MnInAlS4 (Pnma) | DFT-r2SCAN | total magnetic moment per atom 0.00 μB/atom
BaZn3Al2 (P6/mmm) | r²SCAN+rVV10 | total magnetic moment per atom 0.00 μB/atom
Fe3GaC (R-3m) | DFT-r2SCAN | total magnetic moment per atom 0.00 μB/atom
Lu2MgS4 (Pnma) | DFT-HSE06 | total magnetic moment per atom 0.00 μB/atom
YZr2Ru3 (P4/mmm) | DFT-r2SCAN | total magnetic moment per atom 0.00 μB/atom
Cd2Sn2AsP3 (C2) | r²SCAN+rVV10 | total magnetic moment per atom 0.00 μB/atom
LaMgCu2 (P63/mmc) | DFT-r2SCAN | total magnetic moment per atom 0.00 μB/atom
hexagonal Mn3Sn (P63/mmc) | DFT-r2SCAN | total magnetic moment per atom 0.00 μB/atom
Zr8Sn (I4/mmm) | DFT-r2SCAN | total magnetic moment per atom 0.00 μB/atom
Cu2GeTeSe2 (Cmc21) | HSEsol | total magnetic moment per atom 0.00 μB/atom
CaFe2O4-type CaCo2O4 | r²SCAN+U | total magnetic moment per atom 0.00 μB/atom
Sc2SiTe (R-3m) | r²SCAN+rVV10 | total magnetic moment per atom 0.00 μB/atom
Zr3Be2B4 (P-62m) | DFT-r2SCAN | total magnetic moment per atom 0.00 μB/atom
PdAg2 (P4/mmm) | r²SCAN+rVV10 | total magnetic moment per atom 0.00 μB/atom
Sc4Ag3Zn (P4/mmm) | DFT-r2SCAN | total magnetic moment per atom 0.00 μB/atom
Pr3PS2 (Immm) | DFT-r2SCAN (remark: 4f moments left out) | total magnetic moment per atom 0.00 μB/atom